First-principles data

DFT-r2SCAN predicts that the neutral V_Co defect in intermetallic ZrCoPt2 (P4/mmm) (32-atom cell) has an electronic density of states near the Fermi level (within about 0.4 eV) of 0.398 states/eV per atom, a spin polarization near the Fermi level of -53.49 %, a total spin moment per cell of 6.252 μ_B and a largest on-site spin moment of 1.433 μ_B.
OFR2 predicts that the neutral Sb_Bi defect in As2BiSb (Pm) (32-atom cell) has an electronic density of states near the Fermi level (within about 0.4 eV) of 0.149 states/eV per atom.
DFT-r2SCAN predicts that the neutral Sc_i defect in CSc5Se4 (I4/m) (30-atom cell) has an electronic density of states near the Fermi level (within about 0.4 eV) of 0.463 states/eV per atom.
DFT-HSE06 predicts that the S_N defect in titanium indium nitride Ti3InN (Cmmm) (1 in 6) has an electronic density of states near the Fermi level (within about 0.4 eV) of 0.478 states/eV per atom.
DFT-PBEsol gives the neutral Ga_Pt defect (site 2 of 3) in intermetallic La2ScPt4Ga3 (P-4m2) (30-atom cell) an electronic density of states near the Fermi level (within about 0.4 eV) of 0.660 states/eV per atom.
DFT-PBEsol predicts that the cerium manganese silicide CeMn2Si2 (I4/mmm) has an electronic density of states near the Fermi level (within about 0.4 eV) of 1.590 states/eV per atom, a spin polarization near the Fermi level of -0.38 % and a largest on-site spin moment of 1.801 μ_B.
N12 gives the hafnium germanide Hf5Ge3 (P63/mcm) an electronic density of states near the Fermi level (within about 0.4 eV) of 0.515 states/eV per atom.
optB88-vdW predicts that Y3TaPt12 (P4/mmm) has an electronic density of states near the Fermi level (within about 0.4 eV) of 0.466 states/eV per atom.
MS-B86bl gives the tantalum tungsten molybdenum nitride Ta2WMoN4 (P2/m) an electronic density of states near the Fermi level (within about 0.4 eV) of 0.384 states/eV per atom.
SOGGA predicts that intermetallic Ag2Cu (P-3m1) has an electronic density of states near the Fermi level (within about 0.4 eV) of 0.287 states/eV per atom.
DFT (LDA) gives the As_Si defect in Ag3SiTe4 (I-42m) (1 in 5) an electronic density of states near the Fermi level (within about 0.4 eV) of 0.499 states/eV per atom.
DFT-PBEsol predicts that a neutral Al interstitial in RuPt2CuAl2 (P-4m2) (24-atom cell) has an electronic density of states near the Fermi level (within about 0.4 eV) of 0.640 states/eV per atom.
r²SCAN+SOC gives HfTi5V2N4 (Pm) an electronic density of states near the Fermi level (within about 0.4 eV) of 0.533 states/eV per atom.
DFT-PBEsol gives S substituting for B (9-fold site) in Ba2Pd5B4 (C2/m) (1 in 12) an electronic density of states near the Fermi level (within about 0.4 eV) of 0.304 states/eV per atom.
GAM gives FeCo2 (R3m) an electronic density of states near the Fermi level (within about 0.4 eV) of 1.006 states/eV per atom, a spin polarization near the Fermi level of -75.44 % and a largest on-site spin moment of 2.956 μ_B.
DFT-r2SCAN gives the tungsten ruthenium silicide WRu5Si4 (P4/mmm) (remark: doubtful) an electronic density of states near the Fermi level (within about 0.4 eV) of 0.242 states/eV per atom.
vdW-DF-cx gives the neutral Au_Zn defect (site 2 of 3) in intermetallic Ni4AuZn3 (Pmma) (32-atom cell) an electronic density of states near the Fermi level (within about 0.4 eV) of 0.659 states/eV per atom.
DFT-HSE06 gives the Nb_Ti defect in intermetallic Ti3Rh2In3 (P-62m) (1 in 9) an electronic density of states near the Fermi level (within about 0.4 eV) of 0.386 states/eV per atom.
DFT-r2SCAN gives the Sn_Nb defect (site 1 of 4) in tantalum niobium nitride TaNbN2 (P3m1) (8.33% Sn) an electronic density of states near the Fermi level (within about 0.4 eV) of 0.209 states/eV per atom.
DFT-HSE06 predicts that the Cd_Mg defect (next to 3 Ir and 5 Rh) in intermetallic Mg4IrRh3 (R-3m) (1 in 16) has an electronic density of states near the Fermi level (within about 0.4 eV) of 0.373 states/eV per atom.
DFT-HSE06 predicts that Zn substituting for Ni in YNiIn2 (Cmcm) (1 in 8) has an electronic density of states near the Fermi level (within about 0.4 eV) of 0.313 states/eV per atom.
DFT (LDA) gives the palladium gold indium antimonide Pd6Au3In2Sb (Immm) an electronic density of states near the Fermi level (within about 0.4 eV) of 0.413 states/eV per atom.
DFT-PBEsol gives a neutral Ta-on-Ru antisite in TaMn4Ru (F-43m) (24-atom cell) (remark: doubtful: the average over energy may be far from the value at the Fermi level itself, and can even change the other way) an electronic density of states near the Fermi level (within about 0.4 eV) of 1.219 states/eV per atom.
DFT (LDA) gives Nb2S7SeW2 (P3m1) an electronic density of states near the Fermi level (within about 0.4 eV) of 0.378 states/eV per atom.